Calculations on rhombohedral CuTlO$_{2}$ (R$\bar{3}$m) with r²SCAN yield a formation enthalpy of -0.66 eV per atom.
Calculations on tetragonal PtThAsN (P4/nmm) (NSP calculation) with r²SCAN yield a formation enthalpy of -1.14 eV per atom.
Calculations on tetragonal Sn$_{2}$Mn$_{2}$MgSr (P4/nmm) with r²SCAN yield a formation enthalpy of -0.31 eV per atom.
With r²SCAN+rVV10, we obtain for orthorhombic H$_{3}$OF (Pnma) a formation enthalpy of -1.36 eV per atom.